Computed values

Crystal & Space group & System & Functional & Remark & Static relative permittivity \\
\hline
K$_{2}$NaInI$_{4}$ & P2/m, no. 10 & - & DFT (PBEsol) & - & 9 \\
LaInTe$_{2}$ & R3m, no. 160 & - & DFT (PBEsol) & doubtful & 27 \\
ordered MgSe$_{0.5}$Te$_{0.5}$ & I-42d, no. 122 & - & r2SCAN meta-GGA & - & 7 \\
Be$_{2}$Zn$_{3}$CdSe$_{3}$STe$_{2}$ & P1, no. 1 & - & DFT (PBEsol) & - & 10 \\
ZnIn$_{2}$TiO$_{6}$ & R3, no. 146 & uniaxial [0001] strain of -4.5% & r2SCAN meta-GGA & - & 19 \\
ordered Ga$_{0.125}$Al$_{0.875}$P & P3m1, no. 156 & - & DFT (PBEsol) & - & 11 \\
KNa$_{2}$ZnH$_{5}$ & Immm, no. 71 & - & DFT (PBEsol) & - & 14 \\
BaSiF$_{6}$ & Fm-3m, no. 225 & - & DFT (PBEsol) & - & 5 \\